{"formula": "SrAl2SiO3N2", "sg": "P212121", "xc": "r2SCAN meta-GGA", "RMS atomic displacement (Si, a axis, 298 K) [angstrom]": 0.057, "rms displacement of Si along the b axis at 298 K [angstrom]": 0.058, "u_rms,∥c(Si, 298 K) [angstrom]": 0.061, "RMS atomic displacement (O, a axis, 298 K) [angstrom]": 0.092, "rms displacement of O along the b axis at 298 K [angstrom]": 0.094, "u_rms,∥c(O, 298 K) [angstrom]": 0.082}
{"formula": "Ba2N2F", "sg": "C2/c", "xc": "r2SCAN meta-GGA", "RMS atomic displacement (Ba, a axis, 298 K) [angstrom]": 0.106, "rms displacement of Ba along the b axis at 298 K [angstrom]": 0.110, "u_rms,∥c(Ba, 298 K) [angstrom]": 0.102, "RMS atomic displacement (N, a axis, 298 K) [angstrom]": 0.113, "rms displacement of N along the b axis at 298 K [angstrom]": 0.107, "u_rms,∥c(N, 298 K) [angstrom]": 0.102}
{"formula": "PdGeF6", "sg": "R-3", "xc": "r2SCAN meta-GGA", "u_rms,∥c(Pd, 298 K) [angstrom]": 0.084, "298 K rms displacement ⟨u_⊥c²⟩^(1/2) of palladium atoms [angstrom]": 0.085, "u_rms,∥c(Ge, 298 K) [angstrom]": 0.076, "298 K rms displacement ⟨u_⊥c²⟩^(1/2) of germanium atoms [angstrom]": 0.080, "u_rms,∥c(F, 298 K) [angstrom]": 0.116, "298 K rms displacement ⟨u_⊥c²⟩^(1/2) of fluorine atoms [angstrom]": 0.110}
{"formula": "Cd2P3Cl", "sg": "C2/c", "xc": "r2SCAN meta-GGA", "RMS atomic displacement (Cd, a axis, 298 K) [angstrom]": 0.131, "rms displacement of Cd along the b axis at 298 K [angstrom]": 0.134, "u_rms,∥c(Cd, 298 K) [angstrom]": 0.125, "RMS atomic displacement (P, a axis, 298 K) [angstrom]": 0.097, "rms displacement of P along the b axis at 298 K [angstrom]": 0.095, "u_rms,∥c(P, 298 K) [angstrom]": 0.089}
{"formula": "tetragonal copper manganese arsenide", "sg": "P4/nmm", "xc": "r2SCAN meta-GGA", "u_rms,∥c(Mn, 298 K) [angstrom]": 0.091, "298 K rms displacement ⟨u_⊥c²⟩^(1/2) of manganese atoms [angstrom]": 0.110, "u_rms,∥c(Cu, 298 K) [angstrom]": 0.106, "298 K rms displacement ⟨u_⊥c²⟩^(1/2) of copper atoms [angstrom]": 0.113, "u_rms,∥c(As, 298 K) [angstrom]": 0.082, "298 K rms displacement ⟨u_⊥c²⟩^(1/2) of arsenic atoms [angstrom]": 0.091}
{"formula": "magnesium vanadium oxide MgV2O4", "sg": "I41/a", "xc": "r²SCAN+U", "u_rms,∥c(Mg, 298 K) [angstrom]": 0.070, "298 K rms displacement ⟨u_⊥c²⟩^(1/2) of magnesium atoms [angstrom]": 0.070, "u_rms,∥c(V, 298 K) [angstrom]": 0.062, "298 K rms displacement ⟨u_⊥c²⟩^(1/2) of vanadium atoms [angstrom]": 0.062, "u_rms,∥c(O, 298 K) [angstrom]": 0.069, "298 K rms displacement ⟨u_⊥c²⟩^(1/2) of oxygen atoms [angstrom]": 0.071}
{"formula": "YCu3(OH)6Cl3", "sg": "P-3m1", "xc": "r2SCAN meta-GGA", "u_rms,∥c(Y, 298 K) [angstrom]": 0.126, "298 K rms displacement ⟨u_⊥c²⟩^(1/2) of yttrium atoms [angstrom]": 0.079, "u_rms,∥c(Cu, 298 K) [angstrom]": 0.124, "298 K rms displacement ⟨u_⊥c²⟩^(1/2) of copper atoms [angstrom]": 0.088, "u_rms,∥c(O, 298 K) [angstrom]": 0.104, "298 K rms displacement ⟨u_⊥c²⟩^(1/2) of oxygen atoms [angstrom]": 0.091}
{"formula": "cadmium beryllium oxide Cd3BeO4", "sg": "Pmn21", "xc": "r2SCAN meta-GGA", "RMS atomic displacement (O, a axis, 298 K) [angstrom]": 0.097, "rms displacement of O along the b axis at 298 K [angstrom]": 0.097, "u_rms,∥c(O, 298 K) [angstrom]": 0.103}
{"formula": "Sr4IrO6", "sg": "R-3c", "xc": "r2SCAN meta-GGA", "u_rms,∥c(Sr, 298 K) [angstrom]": 0.076, "298 K rms displacement ⟨u_⊥c²⟩^(1/2) of strontium atoms [angstrom]": 0.082, "u_rms,∥c(Ir, 298 K) [angstrom]": 0.054, "298 K rms displacement ⟨u_⊥c²⟩^(1/2) of iridium atoms [angstrom]": 0.060, "u_rms,∥c(O, 298 K) [angstrom]": 0.079, "298 K rms displacement ⟨u_⊥c²⟩^(1/2) of oxygen atoms [angstrom]": 0.089}
{"formula": "Ba6Ca2RuIr3O18", "sg": "Cm", "xc": "r2SCAN meta-GGA", "RMS atomic displacement (O, a axis, 298 K) [angstrom]": 0.108, "rms displacement of O along the b axis at 298 K [angstrom]": 0.109, "u_rms,∥c(O, 298 K) [angstrom]": 0.108}
{"formula": "LaMgPd intermetallic", "sg": "P-62m", "xc": "r2SCAN meta-GGA", "u_rms,∥c(La, 298 K) [angstrom]": 0.106, "298 K rms displacement ⟨u_⊥c²⟩^(1/2) of lanthanum atoms [angstrom]": 0.109, "u_rms,∥c(Mg, 298 K) [angstrom]": 0.119, "298 K rms displacement ⟨u_⊥c²⟩^(1/2) of magnesium atoms [angstrom]": 0.113, "u_rms,∥c(Pd, 298 K) [angstrom]": 0.111, "298 K rms displacement ⟨u_⊥c²⟩^(1/2) of palladium atoms [angstrom]": 0.130}
{"formula": "CaGeF", "sg": "R-3m", "xc": "r2SCAN meta-GGA", "u_rms,∥c(Ca, 298 K) [angstrom]": 0.097, "298 K rms displacement ⟨u_⊥c²⟩^(1/2) of calcium atoms [angstrom]": 0.095, "u_rms,∥c(Ge, 298 K) [angstrom]": 0.089, "298 K rms displacement ⟨u_⊥c²⟩^(1/2) of germanium atoms [angstrom]": 0.084, "u_rms,∥c(F, 298 K) [angstrom]": 0.098, "298 K rms displacement ⟨u_⊥c²⟩^(1/2) of fluorine atoms [angstrom]": 0.110}